Simulation summary

Mg2Si(111) [Fm-3m] on a Rb2Te(111) [Fm-3m] substrate was studied in r2SCAN+rVV10 with HSE06 band edges, where its valence band offset Ev(Mg2Si) − Ev(Rb2Te) equals 1.76 eV and its conduction band offset Ec(Mg2Si) − Ec(Rb2Te) equals -0.224 eV.
Sr3Cd2Sb2F4 (I4/mmm) was studied in derived from HSE06 and from an estimate of the branch point (r2SCAN+rVV10), where its shifted branch-point energy relative to the valence band maximum equals -0.63 eV.
Fm-3m Ir(110) on Pm-3m LaSn3(110) was studied in r2SCAN+rVV10, where its work of separation (WoS) equals 3.86 J/m2, its shortest interfacial contact distance equals 2.69 Å and its contact potential equals 0.794 eV.
Within r2SCAN+rVV10 with HSE06 band edges, the 2D heterostructure SiH/BiOBr is found to have a conduction band offset Ec(SiH) − Ec(BiOBr) of 2.20 eV.